Simulation summary

Calculations on trigonal FeIr₂ (P-3m1, No. 164) with r2SCAN yield a Fe 3d contribution to N(E_F) in states per eV per Fe atom of 0.98 and an Ir 5d contribution to N(E_F) in states per eV per Ir atom of 1.06. With r2SCAN, we obtain for hexagonal UReB₃ (P6₃/mmc, No. 194) a U 6d contribution to N(E_F) in states per eV per U atom of 0.084, a U 5f contribution to N(E_F) in states per eV per U atom of 1.77, a Re 5d contribution to N(E_F) in states per eV per Re atom of 0.29 and a B 2p contribution to N(E_F) in states per eV per B atom of 0.051. Calculations on SrAg2In4 (Pnma) with r2SCAN yield a Sr 4d contribution to N(E_F) in states per eV per Sr atom of 0.31, an Ag 4d contribution to N(E_F) in states per eV per Ag atom of 0.044, an In 5s contribution to N(E_F) in states per eV per In atom of 0.073 and an In 5p contribution to N(E_F) in states per eV per In atom of 0.33. With r2SCAN, we obtain for Mg3Pd2Sn (Cmmm) a Pd 4d contribution to N(E_F) in states per eV per Pd atom of 0.12, a Sn 5s contribution to N(E_F) in states per eV per Sn atom of 0.049 and a Sn 5p contribution to N(E_F) in states per eV per Sn atom of 0.48. Calculations on MgVRh2 (Fm-3m) with r2SCAN yield a V 3d contribution to N(E_F) in states per eV per V atom of 1.47 and a Rh 4d contribution to N(E_F) in states per eV per Rh atom of 0.54. With r2SCAN, we obtain for La8RhPt2 (C2/m) a La 5d contribution to N(E_F) in states per eV per La atom of 0.93, a La 4f contribution to N(E_F) in states per eV per La atom of 0.099, a Rh 4d contribution to N(E_F) in states per eV per Rh atom of 0.15 and a Pt 5d contribution to N(E_F) in states per eV per Pt atom of 0.12. Calculations on tetragonal LiCoGa₅ (P4/mmm, No. 123) with r2SCAN yield a Co 3d contribution to N(E_F) in states per eV per Co atom of 0.74, a Ga 4s contribution to N(E_F) in states per eV per Ga atom of 0.062 and a Ga 4p contribution to N(E_F) in states per eV per Ga atom of 0.25. With r2SCAN, we obtain for orthorhombic Ba₅Rh₂Au₂ (Cmce, No. 64) a Ba 5d contribution to N(E_F) in states per eV per Ba atom of 0.66, a Rh 4d contribution to N(E_F) in states per eV per Rh atom of 0.53 and an Au 5d contribution to N(E_F) in states per eV per Au atom of 0.027.